Computed values

Calculations on Pd2BC2 (#139) with SevenNet-l3i5 (machine-learned potential) yield a C11 of 299.1 GPa, a C12 of 180.9 GPa, a C13 of 161.9 GPa, a C33 of 253.2 GPa and a C44 of -24.18 GPa. Calculations on delta-ZrH2 (Fm-3m) with PET-OMat-S (machine-learned potential) (remark: doubtful: the cell is unstable against strain in DFT) yield a C11 of 102.9 GPa, a C12 of 137.2 GPa and a C44 of 20.30 GPa. Calculations on B1 MgS with revPBE yield a C11 of 130.4 GPa. Calculations on Co4GePb (#187) with SevenNet-0 (machine-learned potential) yield a C11 of -15.94 GPa, a C12 of 307.9 GPa, a C13 of 69.94 GPa, a C33 of 225.2 GPa and a C44 of -16.58 GPa. With PET-OMAD-S (machine-learned potential), we obtain for ZrSiC2 (P3m1) a C11 of 283.0 GPa, a C12 of 95.83 GPa, a C13 of 91.75 GPa, a C33 of 344.5 GPa and a C44 of -8.26 GPa. With LDA, we obtain for ZrSi5N8 (#82) (remark: doubtful: the cell is unstable against strain in DFT) a C11 of -114.9 GPa, a C12 of 669.8 GPa, a C13 of 190.3 GPa, a C33 of 249.8 GPa and a C44 of 110.1 GPa. Calculations on B2 TaRu (Pm-3m) with optB88-vdW (remark: doubtful: the cell is unstable against strain in DFT) yield a C11 of 137.6 GPa, a C12 of 311.1 GPa and a C44 of 78.04 GPa. Calculations on MgTiO3 (R3m) with GGA-PBE (remark: doubtful: the cell is unstable against strain in DFT) yield a C11 of 183.5 GPa, a C12 of 115.0 GPa, a C13 of 38.08 GPa, a C33 of 173.7 GPa and a C44 of -262.3 GPa. With SevenNet-l3i5 (machine-learned potential), we obtain for K3As5O9 (#157) a C11 of 24.61 GPa, a C12 of 13.68 GPa, a C13 of 4.31 GPa, a C33 of 28.37 GPa and a C44 of -0.04 GPa. With vdW-DF-C09, we obtain for Cd2AgIn (#216) (remark: doubtful: the cell is unstable against strain in DFT) a C11 of 58.82 GPa, a C12 of 87.59 GPa and a C44 of 7.72 GPa. Calculations on Li2O (Pn-3m) with rigid-ion Morse (force field) (remark: doubtful: the cell is unstable against strain in DFT) yield a C11 of 61.53 GPa, a C12 of 68.36 GPa and a C44 of 17.63 GPa. Calculations on AuGaSi (#216) with PET-OMat-S (machine-learned potential) yield a C11 of 66.25 GPa, a C12 of 69.79 GPa and a C44 of -30.60 GPa. With SevenNet-l3i5 (machine-learned potential), we obtain for Cd2PtZn (P4/mmm) a C11 of 95.49 GPa, a C12 of 105.6 GPa, a C13 of 94.48 GPa, a C33 of 167.1 GPa and a C44 of 25.84 GPa. Calculations on PtAgCu2 (P4/mmm) with PET-OMAD-S (machine-learned potential) yield a C11 of 284.2 GPa, a C12 of 57.04 GPa, a C13 of 153.8 GPa, a C33 of 220.2 GPa and a C44 of 92.23 GPa. Calculations on Co2Cu (#123) with SevenNet-l3i5 (machine-learned potential) (remark: doubtful: the cell is unstable against strain in DFT) yield a C11 of 203.1 GPa, a C12 of 23.90 GPa, a C13 of 132.4 GPa, a C33 of 220.6 GPa and a C44 of 88.03 GPa. With GGA-PBE, we obtain for NaCa2Sb3O10 (#123) (remark: doubtful: the cell is unstable against strain in DFT) a C11 of 216.3 GPa, a C12 of 5.74 GPa, a C13 of 54.05 GPa, a C33 of 110.6 GPa and a C44 of -221.5 GPa.